- clean W(110) vs. a-Si₃N₄, σ(NH₂) = 4.3 nm⁻², σ(NH) = 4.3 nm⁻², initial uptake of tetrakis(dimethylamido)hafnium after the inhibitor butyl(dimethylamino)dimethylsilane (100 Pa; a layer with a one-molecule gap in each cell wherever it stays), under 10 Pa of precursor: transition-state theory on rev-vdW-DF2//r²SCAN+rVV10 (no better than guessing on published processes) (remark: this method missed its lab check on sticking probabilities; first steps on ideal surfaces, not a film's selectivity; one patch of a glass that a learned potential made; the slab has a lower form; this approach missed its lab check on selectivity; uptake on W(110) is rough) log10 of the W(110)/Si₃N₄ uptake rate ratio at 150 °C -4.6